Calculated properties

* Mg4Ag3In (P4/mmm): r²SCAN+D3(BJ) ΔHf -0.19 eV per atom
* IrBiTe (Pca21): BEEF-vdW ΔHf -0.17 eV per atom
* Ba₃PtO₄ (No. 139): MACE-MPA-0 (machine-learned potential) ΔHf -2.12 eV per atom
* Sr₂Ga₃Al₄Si (No. 115): DFT-r2SCAN ΔHf -0.36 eV per atom
* AgAsSe (P-3m1): DFT (LDA) (remark: doubtful: it includes the strain energy of another functional's geometry) ΔHf 0.13 eV per atom
* Ti₄AsInN₂ (No. 187): DFT-r2SCAN ΔHf -1.33 eV per atom
* MgNa₂SnTe₄ (No. 82): DFT-r2SCAN (remark: doubtful: it relaxed to a cell whose proportions differ from the given one's by over 8%) ΔHf -0.77 eV per atom
* ZrNiAl-type ScRuSi: SevenNet-l3i5 (machine-learned potential) ΔHf -0.94 eV per atom